Computed values

Within N12, the (11-20) surface of LaAuGe (P-6m2) (11.0 Å film) is found to have a vacuum work function of 3.37 eV.